ωB97X-D3(BJ) run on gaseous ZrCl2(NH2)2⁺, doublet, cation of: diamidodichlorozirconium finished: minimum Hirshfeld spin population on a single amido ligand = 0.51, highest Hirshfeld fragment spin population among the amido ligands = 0.55